{"compound": "Nb2CCl2", "space_group": "R-3m", "method": "r2SCAN+D3", "magnetic moment [μ_B/atom]": 0.0}
{"compound": "As2 Pt1 Si2", "space_group": "P2_1", "method": "r²SCAN", "high-frequency dielectric constant ε_∞ (r2SCAN)": 19.63}
{"compound": "scheelite lithium gadolinium fluoride", "method": "r2SCAN+rVV10", "cell volume per atom [A^3/atom]": 12}
{"compound": "Ir1 Y4", "space_group": "Pbcm", "method": "r²SCAN", "cell volume per atom [A^3/atom]": 29}
{"compound": "MgTe", "space_group": "Fm-3m", "method": "r²SCAN", "magnetic moment [μ_B/atom]": 0.0}
{"compound": "iron(II) perrhenate", "space_group": "P-1", "method": "r2SCAN+U", "remark": "the magnetic order is undecided", "magnetic moment [μ_B/atom]": 0.1}
{"compound": "Li2 Te3 Ti1", "space_group": "C2/m", "method": "HSE06", "calculated bandgap energy [eV]": 0.5}
{"compound": "La1 Mn1 N2", "space_group": "Pmmn", "method": "r²SCAN", "formation energy [eV atom⁻¹]": -1.1}
{"compound": "In2SnTe2", "space_group": "R-3m", "method": "HSE06", "calculated bandgap energy [eV]": 0.0}
{"compound": "Cd2 Sb2 Sr1", "space_group": "P-3m1", "method": "r2SCAN+rVV10", "formation energy [eV atom⁻¹]": -0.6}
{"compound": "Os1 Pt2 Sn3 Zr3", "space_group": "P-62m", "method": "GGA-PBE", "cell volume per atom [A^3/atom]": 20}
{"compound": "Li1 Rb2 Sb2 Sc1", "space_group": "Pccm", "method": "r²SCAN", "theoretical density [g/cm³]": 3.71, "formation energy with respect to competing phases [meV per atom]": -52, "cohesive energy E_c [eV atom⁻¹]": 2.89}